aqueous Ge-O scission with HF as the etching species (Ge(OH)F₂-OGe(OH)₃ cluster for GeO₂), 3 added explicit waters, c(etchant) = 1 mol/L, associative path instead of the lowest path located by r²SCAN-D4/SMD//B3LYP-D4 (remark: this method missed its lab check) => Gibbs energy barrier at 25 °C (largest rise from the reactants or any minimum reached first) 42.0 kJ/mol
Ge–H bond oxidation in GeF₃-H by aqueous HO₂⁻, 3 extra explicit H2O, [etchant] = 1 M, multistep oxidation pathway by r²SCAN-D4/SMD//B3LYP-D4 (remark: this method missed its lab check; ωB97M-V's barriers for Ge and SiGe are far above those from measured etch rates) => Gibbs energy barrier at 25 °C (largest rise from the reactants or any minimum reached first, even off the path) 69.3 kJ/mol, log10 of the Eyring rate per bond in s⁻¹ (25 °C, 1 mol/L of etchant) 0.6
the aqueous cleavage of the Si-N bond of Si(CH3)3-NHSiH3 (a cluster model of SiCN) by HF, 3 further explicit waters, etchant at 1 mol/L, associative path by r²SCAN-D4/SMD//B3LYP-D4 (remark: this method missed its lab check; ωB97M-V's Si-N barriers are far below those from measured etch rates) => Gibbs energy barrier at 25 °C (largest rise from the reactants or any minimum reached first) 45.4 kJ/mol, log10 of the Eyring rate per bond in s⁻¹ (25 °C, 1 mol/L of etchant) 4.8
aqueous hydrolysis of the silicon–nitrogen bond by H2O in silicon nitride modeled as the Si(NHSiH₃)₂F-NHSiH₃ cluster, microsolvated by 3 additional waters, in pure water, associative channel, not the lowest located by LC-ωPBE-D3(BJ)/SMD//B3LYP-D4 (remark: this method missed its lab check; ωB97M-V's Si-N barriers are far below those from measured etch rates) => Gibbs energy barrier at 25 °C (largest rise from the reactants or any minimum reached first) 67.7 kJ/mol
the aqueous cleavage of the Si-O bond of Si(OSiH3)2F-OSiH3 (a cluster model of SiO2) by F⁻, 3 further explicit waters, etchant at 1 mol/L, associative path by ωB97M-V/C-PCM//B3LYP-D4 (remark: this method missed its lab check) => Gibbs energy barrier at 25 °C (largest rise from the reactants or any minimum reached first) 78.2 kJ/mol, log10 of the Eyring rate per bond in s⁻¹ (25 °C, 1 mol/L of etchant) -0.9
the aqueous cleavage of the Si-Si bond of SiH3-SiH3 (a cluster model of silicon) by OH⁻, 3 further explicit waters, etchant at 1 mol/L, associative path by ωB97M-V/SMD//B3LYP-D4 (remark: this method missed its lab check) => Gibbs energy barrier at 25 °C (largest rise from the reactants or any minimum reached first) 50.4 kJ/mol, log10 of the Eyring rate per bond in s⁻¹ (25 °C, 1 mol/L of etchant) 4.0, log10 of the second-order Eyring rate constant per bond in L mol⁻¹ s⁻¹ (25 °C, dilute limit) 4.0
HF-mediated Si–N bond cleavage in the Si(NHSiH₃)₃-NH₂ cluster model of SiN_x in water, with 3 extra explicit water molecules and 1 M etchant, via an associative route by r²SCAN-D4/SMD//B3LYP-D4 (remark: this method missed its lab check; ωB97M-V's Si-N barriers are far below those from measured etch rates) => Gibbs energy barrier at 25 °C (largest rise from the reactants or any minimum reached first) 24.9 kJ/mol, log10 of the Eyring rate per bond in s⁻¹ (25 °C, 1 mol/L of etchant) 8.4
breaking of the Ge-Si bond in a cluster model of SiGe, Ge(SiH₃)(OH)₂-SiH₃, on reaction with HF₂⁻ in the aqueous phase, direct reaction in 1 M etchant without forming an adduct, 4 extra explicit solvent waters by ωB97M-V/SMD//B3LYP-D4 (remark: this method missed its lab check; ωB97M-V's barriers for Ge and SiGe are far above those from measured etch rates) => Gibbs energy barrier at 25 °C (largest rise from the reactants or any minimum reached first) 133.4 kJ/mol, log10 of the Eyring rate per bond in s⁻¹ (25 °C, 1 mol/L of etchant) -10.6, log10 of the second-order Eyring rate constant per bond in L mol⁻¹ s⁻¹ (25 °C, dilute limit) -10.6
Si-O bond scission in Si(CH₃)(OH)₂-OSiH₃ (low-k SiCOH cluster model) by aqueous F⁻ in the presence of NH₄⁺, 3 additional explicit water molecules, 1 M preassociated etchant, associative pathway by ωB97M-V/SMD//B3LYP-D4 (remark: this method missed its lab check) => Gibbs energy barrier at 25 °C (largest rise from the reactants or any minimum reached first) 64.4 kJ/mol, log10 of the Eyring rate per bond in s⁻¹ (25 °C, 1 mol/L of preassociated etchant) 1.5
Si nitride Si-N bond cleavage by OH⁻ (Si(NH₂)F₂-N(SiH₃)₂ cluster, aqueous phase), with 3 extra explicit water molecules and 1 M etchant, via an associative route by r²SCAN-D4/SMD//B3LYP-D4 (remark: this method missed its lab check; ωB97M-V's Si-N barriers are far below those from measured etch rates) => Gibbs energy barrier at 25 °C (largest rise from the reactants or any minimum reached first) 56.9 kJ/mol, log10 of the Eyring rate per bond in s⁻¹ (25 °C, 1 mol/L of etchant) 2.8
the aqueous cleavage of the Si-Si bond of Si(OH)3-SiH3 (a cluster model of silicon) by OH⁻, 1 further explicit water, etchant at 1 mol/L, associative path by LC-ωPBE-D3(BJ)/SMD//B3LYP-D4 (remark: this method missed its lab check; with so few waters the separated reactants lie too high, so the etchant seems too reactive) => Gibbs energy barrier at 25 °C (largest rise from the reactants or any minimum reached first) 47.0 kJ/mol, log10 of the Eyring rate per bond in s⁻¹ (25 °C, 1 mol/L of etchant) 4.6
Si-N acid hydrolysis of Si(NHSiH₃)(OSiH₃)(OH)-NHSiH₃ (SiON cluster model) by H₃O⁺(aq), 3 added explicit waters, c(etchant) = 1 mol/L, associative path instead of the lowest path located by PBE0-D3(BJ)/SMD//B3LYP-D4 (remark: this method missed its lab check; ωB97M-V's Si-N barriers are far below those from measured etch rates) => Gibbs energy barrier at 25 °C (largest rise from the reactants or any minimum reached first) 53.4 kJ/mol
B–N bond scission in B(OH)₂-NHSiH₃, a molecular model of SiBN, via acidic hydrolysis with H₃O⁺ in water, with 3 extra explicit water molecules and 1 M etchant, via an associative route by PBE0-D3(BJ)/SMD//B3LYP-D4 (remark: this method missed its lab check) => Gibbs energy barrier at 25 °C (largest rise from the reactants or any minimum reached first) 53.9 kJ/mol, log10 of the Eyring rate per bond in s⁻¹ (25 °C, 1 mol/L of etchant) 3.4
cleavage of the Si–Si bond in the Si cluster model Si(SiH₃)F₂-SiH₃ by H₃PO₄ in water, with 3 extra explicit water molecules and 1 M etchant, via an associative route by r²SCAN-D4/SMD//B3LYP-D4 (remark: this method missed its lab check) => Gibbs energy barrier at 25 °C (largest rise from the reactants or any minimum reached first) 84.1 kJ/mol, log10 of the Eyring rate per bond in s⁻¹ (25 °C, 1 mol/L of etchant) -1.9
the aqueous cleavage of the Ge-O bond of GeCl3-OGeH3 (a cluster model of GeO2) by HF2⁻, 3 further explicit waters, etchant at 1 mol/L, an alternative to the lowest path found, associative path by LC-ωPBE-D3(BJ)/SMD//B3LYP-D4 (remark: this method missed its lab check; rough, as a constrained structure stands in for a saddle) => Gibbs energy barrier at 25 °C (largest rise from the reactants or any minimum reached first) 40.5 kJ/mol
Si-C bond-breaking step in wet etching of low-k SiCOH (modeled by the Si(OH)₂F-CH₃ cluster) by HF in water, 3 added explicit waters, c(etchant) = 1 mol/L, associative path instead of the lowest path located by ωB97M-V/C-PCM//B3LYP-D4 (remark: this method missed its lab check) => Gibbs energy barrier at 25 °C (largest rise from the reactants or any minimum reached first) 160.1 kJ/mol
aqueous Si-O scission with H₃PO₄ as the etching species (Si(OSiH₃)₂F-OSiH₃ cluster for SiO₂), 3 added explicit waters, c(etchant) = 1 mol/L, associative path instead of the lowest path located by PBE0-D3(BJ)/SMD//B3LYP-D4 (remark: this method missed its lab check) => Gibbs energy barrier at 25 °C (largest rise from the reactants or any minimum reached first) 58.9 kJ/mol
Si(OH)₃-OSiH₃ + NH₂OH(aq) (Si–O cleavage, attack via the etchant's O, SiO₂ cluster model), with 3 extra explicit water molecules and 1 M etchant, via an associative route by r²SCAN-D4/SMD//B3LYP-D4 (remark: this method missed its lab check) => Gibbs energy barrier at 25 °C (largest rise from the reactants or any minimum reached first) 79.9 kJ/mol, log10 of the Eyring rate per bond in s⁻¹ (25 °C, 1 mol/L of etchant) -1.2
oxidative attack by H₂O₂ on the Si–H bond of SiH₂F-H in water, 3 extra explicit H2O, [etchant] = 1 M, multistep oxidation pathway by r²SCAN-D4/SMD//B3LYP-D4 (remark: this method missed its lab check) => Gibbs energy barrier at 25 °C (largest rise from the reactants or any minimum reached first) 57.0 kJ/mol, log10 of the Eyring rate per bond in s⁻¹ (25 °C, 1 mol/L of etchant) 2.8
aqueous cleavage of the Si-O bond of Si(OSi(OH)3)2F-OSi(OH)3 (a cluster model of SiO2) by water, in neat water with 3 additional explicit waters, associative route by ωB97M-V/SMD//B3LYP-D4 (remark: this method missed its lab check) => Gibbs energy barrier at 25 °C (largest rise from the reactants or any minimum reached first) 59.7 kJ/mol, log10 of the Eyring rate per bond in s⁻¹ (25 °C, in pure water) 2.3
aqueous-phase hydrolysis of the Ge-Si linkage by water in the GeH(GeH₃)(SiH₃)-SiH₃ cluster representing SiGe, direct mechanism in pure water, no adduct, 3 extra explicit H2O by PBE0-D3(BJ)/SMD//B3LYP-D4 (remark: this method missed its lab check; ωB97M-V's barriers for Ge and SiGe are far above those from measured etch rates) => Gibbs energy barrier at 25 °C (largest rise from the reactants or any minimum reached first) 197.9 kJ/mol, log10 of the Eyring rate per bond in s⁻¹ (25 °C, in pure water) -21.9
F⁻-induced Si–Si bond scission in the silicon model cluster SiH₂(OH)–SiH₂SiH₃ in water, with 3 extra explicit water molecules and 1 M etchant, via an associative route by ωB97M-V/C-PCM//B3LYP-D4 (remark: this method missed its lab check) => Gibbs energy barrier at 25 °C (largest rise from the reactants or any minimum reached first) 41.3 kJ/mol, log10 of the Eyring rate per bond in s⁻¹ (25 °C, 1 mol/L of etchant) 5.5
the aqueous cleavage of the Si-Si bond of Si(OH)3-SiH3 (a cluster model of silicon) by HCl, 3 further explicit waters, etchant at 1 mol/L, its parts already together, an alternative to the lowest path found, associative path by PBE0-D3(BJ)/SMD//B3LYP-D4 (remark: this method missed its lab check) => Gibbs energy barrier at 25 °C (largest rise from the reactants or any minimum reached first) 125.0 kJ/mol
aqueous Si-Ge scission with HF as the etching species (SiH₂(OH)-Ge(SiH₃)₃ cluster for SiGe), 3 added explicit waters, c(etchant) = 1 mol/L, associative path instead of the lowest path located by ωB97M-V/C-PCM//B3LYP-D4 (remark: this method missed its lab check; the vibrations don't confirm a saddle; ωB97M-V's barriers for Ge and SiGe are far above those from measured etch rates) => Gibbs energy barrier at 25 °C (largest rise from the reactants or any minimum reached first) 71.0 kJ/mol
bond-breaking attack of water aided by ethylenediamine on the Si–Si bond of the Si model cluster Si(OH)₃-SiH₃ in aqueous solution, with 3 extra explicit water molecules and 1 M etchant, via an associative route by r²SCAN-D4/SMD//B3LYP-D4 (remark: this method missed its lab check) => Gibbs energy barrier at 25 °C (largest rise from the reactants or any minimum reached first) 50.4 kJ/mol, log10 of the Eyring rate per bond in s⁻¹ (25 °C, 1 mol/L of etchant) 4.0
the aqueous cleavage of the Ge-O bond of Ge(OH)3-OGe(OH)3 (a cluster model of GeO2) by water (helped by NH3), 3 further explicit waters, etchant at 1 mol/L, associative path by LC-ωPBE-D3(BJ)/SMD//B3LYP-D4 (remark: this method missed its lab check) => Gibbs energy barrier at 25 °C (largest rise from the reactants or any minimum reached first) 36.0 kJ/mol, log10 of the Eyring rate per bond in s⁻¹ (25 °C, 1 mol/L of etchant) 6.5
HCl-mediated Si–N bond cleavage in the Si(NH₂)₃-N(SiH₃)₂ cluster model of SiN_x in water, microsolvated by 3 additional H2O, c(preassociated etchant) = 1 mol/L, direct path without an adduct by PBE0-D3(BJ)/SMD//B3LYP-D4 (remark: this method missed its lab check; probably overstates the barrier, as another protonated group would leave first; ωB97M-V's Si-N barriers are far below those from measured etch rates) => Gibbs energy barrier at 25 °C (largest rise from the reactants or any minimum reached first, even off the path) 162.6 kJ/mol, log10 of the Eyring rate per bond in s⁻¹ (25 °C, 1 mol/L of preassociated etchant) -15.7
aqueous Si-O scission with HCl as the etching species (Si(OH)₃-OSi(OH)₃ cluster for SiO₂), 3 additional explicit water molecules, 1 M preassociated etchant, associative pathway by PBE0-D3(BJ)/SMD//B3LYP-D4 (remark: this method missed its lab check) => Gibbs energy barrier at 25 °C (largest rise from the reactants or any minimum reached first) 92.5 kJ/mol, log10 of the Eyring rate per bond in s⁻¹ (25 °C, 1 mol/L of preassociated etchant) -3.4
aqueous cleavage of the Si-F bond of Si(OH)3-F by water (helped by NH4⁺), 3 added explicit waters, c(etchant) = 1 mol/L, associative path instead of the lowest path located by LC-ωPBE-D3(BJ)/SMD//B3LYP-D4 (remark: this method missed its lab check) => Gibbs energy barrier at 25 °C (largest rise from the reactants or any minimum reached first) 83.8 kJ/mol
Ge-Ge bond cleavage in GeH(GeH₃)(OH)-GeH₃ (a cluster model of germanium) by HF₂⁻ in aqueous solution, 3 added explicit waters, c(etchant) = 1 mol/L, associative path instead of the lowest path located by ωB97M-V/SMD//B3LYP-D4 (remark: this method missed its lab check; rough, as a constrained structure stands in for a saddle; ωB97M-V's barriers for Ge and SiGe are far above those from measured etch rates) => Gibbs energy barrier at 25 °C (largest rise from the reactants or any minimum reached first) 124.6 kJ/mol
the aqueous cleavage of the Si-Si bond of Si(SiH3)F2-SiH3 (a cluster model of silicon) by HF, 4 further explicit waters, etchant at 1 mol/L, associative path by ωB97M-V/C-PCM//B3LYP-D4 (remark: this method missed its lab check) => Gibbs energy barrier at 25 °C (largest rise from the reactants or any minimum reached first) 73.7 kJ/mol, log10 of the Eyring rate per bond in s⁻¹ (25 °C, 1 mol/L of etchant) -0.1
the aqueous cleavage of the Si-O bond of Si(OH)3-OB(OH)2 (a cluster model of borosilicate glass) by H3PO4, 3 further explicit waters, etchant at 1 mol/L, associative path by ωB97M-V/C-PCM//B3LYP-D4 (remark: this method missed its lab check) => Gibbs energy barrier at 25 °C (largest rise from the reactants or any minimum reached first) 56.3 kJ/mol, log10 of the Eyring rate per bond in s⁻¹ (25 °C, 1 mol/L of etchant) 2.9